{"compound": "Cmcm ZrGe2(010) on Fm-3m NaCl(100)", "method": "r2SCAN+rVV10", "remark": "this method failed a lab check: work of separation", "work of separation [J/m²]": 0.919}
{"compound": "1L-MoSi2N4 in contact with platinum(111)", "method": "r2SCAN+rVV10", "unrelaxed work of separation [J/m²]": 0.552, "spacing [Å]": 3.11, "work function of the contact [eV]": 5.82, "change of vacuum level on adding the sheet [eV]": -0.921}
{"compound": "film of lithium hydroxide (001) on RbLaO2(10-14)", "method": "r2SCAN+rVV10", "work of separation [J/m²]": 0.601, "shortest distance across [Å]": 1.57, "interface dipole [eV]": -1.16}
{"compound": "sodium fluoride (100)/lithium zinc nitride (100) junction", "method": "r2SCAN+rVV10 with HSE06 band edges", "valence offset (film less substrate) [eV]": -5.31, "conduction offset (film less substrate) [eV]": 1.62}